DFT results

At the HSE06 level, Na4TaN3 (No. 73) shows a computed electronic band gap of 2.65 eV.

At the HSE06 level, BaSrMgTeO6 (No. 216) shows a V/N of 12.9 Å3/atom.

According to r2SCAN, Sc17CrIr6O36 (No. 1) has a modulus of rigidity of 65 GPa and a Young's modulus of 176 GPa.

According to r2SCAN, the (110) surface of BaLa2PdO5 (P4/mbm) has a surface formation energy of 1.27 J/m2.